single layer of NbOI2-type TaOI2, relaxed from a polar start; r²SCAN (remark: not checked against measurements; it has no polar well); lattice constant along the metal-oxygen chain axis: 3.873 Å; lattice constant along the halogen-bridged axis: 7.481 Å; thickness between its outer atomic planes: 4.62 Å; metal dimerization (long minus short metal-metal distance across the halogen bridges): 1.331 Å